Computed values

| crystal | space group | method | calculated band gap [eV] |
|---|---|---|---|
| SrZn2SbAs | P3m1 | HSE06 hybrid DFT | 0.1 |